With MACE-MPA-0 (machine-learned potential), we obtain for tetragonal LaAu2Zn2B [P4/mmm] a lowest optical phonon at the zone centre (negative if imaginary) of -49.72 cm⁻¹.
Calculations on trigonal LiInTe2 [P-3m1] (-1.5% uniaxial strain along [11-20]) with r²SCAN yield a lowest optical phonon at the zone centre (negative if imaginary) of 82.18 cm⁻¹.